Simulation summary

r2SCAN predicts that Y3Pt12Ga in P4/mmm has a cell parameter a of 4.068 Å and a length of lattice vector c of 16.09 Å.
PBEsol gives Rb2CuAuIBr5 in Fmm2 a ΔE<sub>f</sub> of -0.99 eV atom⁻¹.